Calculated properties

| compound | symmetry | case | functional | remark | threshold energy hν for an absorption coefficient of 1 per micron [eV] |
|---|---|---|---|---|---|
| TaTe4I | No. 2 | - | r2SCAN with independent particles and HSE06's gap, where absorption reaches 1 per μm | - | 0.82 |
| CdSiP2 | I-42d | - | r2SCAN+rVV10 with independent particles and HSE06's gap, where absorption reaches 1 per μm | 0.73 eV above the gap | 2.70 |
| ZrSnO4 | P2/c | - | r2SCAN with independent particles and HSE06's gap, where absorption reaches 1 per μm | by direct transitions alone, 0.18 eV above the indirect gap | 5.43 |
| indium aluminum telluride (InAlTe3) | No. 9 | - | r2SCAN with independent particles and HSE06's gap, where absorption reaches 1 per μm | by direct transitions alone, 0.29 eV above the indirect gap | 1.91 |
| Mg3Te2Se | No. 9 | - | r2SCAN with independent particles and HSE06's gap, where absorption reaches 1 per μm | - | 3.29 |
| Ga8SbAs7 | No. 216 | - | r2SCAN with independent particles and G0W0's gap, where absorption reaches 1 per μm | - | 1.03 |
| CdZnSb2 | P212121 | - | r2SCAN with independent particles and HSE06's gap, where absorption reaches 1 per μm | by direct transitions alone, 0.29 eV above the indirect gap | 0.79 |
| strontium cadmium phosphide (SrCd2P2) | No. 164 | - | r2SCAN with independent particles and HSE06's gap, where absorption reaches 1 per μm | - | 1.56 |
| strontium copper oxide (SrCu2O3) | No. 65 | - | r2SCAN+U with independent particles and r2SCAN+U's gap, where absorption reaches 1 per μm | by direct transitions alone, 0.44 eV above the indirect gap | 1.97 |
| barium zinc oxide (BaZn2O3) | No. 71 | gap: HSE06, wavelength: 589, thickness: 500 | r2SCAN with independent particles and HSE06's gap, where absorption reaches 1 per μm | by direct transitions alone, 0.60 eV above the indirect gap | 3.76 |
| potassium silver rhodium chloride (K2AgRhCl6) | No. 164 | - | r2SCAN+rVV10 with independent particles and HSE06's gap, where absorption reaches 1 per μm | by direct transitions alone, 0.29 eV above the indirect gap | 3.12 |
| sodium molybdenum oxide (Na3MoO4) | No. 31 | - | r2SCAN+U with independent particles and r2SCAN+U's gap, where absorption reaches 1 per μm | by direct transitions alone, 0.22 eV above the indirect gap | 1.67 |
| rubidium fluoride (RbF3) | No. 19 | - | r2SCAN with independent particles and HSE06's gap, where absorption reaches 1 per μm | - | 4.37 |
| copper zinc tungsten oxide (CuZnW2O8) | No. 1 | gap: HSE06, wavelength: 589, thickness: 100 | r2SCAN+U with independent particles and HSE06's gap, where absorption reaches 1 per μm | by direct transitions alone, 0.12 eV above the indirect gap | 3.71 |
| Gd3CuO6 | P-1 | - | r2SCAN+U with independent particles and r2SCAN+U's gap, where absorption reaches 1 per μm | by direct transitions alone, 0.41 eV above the indirect gap | 1.31 |
| sodium calcium manganese oxide (NaCaMnO4) | No. 63 | - | r2SCAN+U with independent particles and r2SCAN+U's gap, where absorption reaches 1 per μm | by direct transitions alone, 0.15 eV above the indirect gap | 2.33 |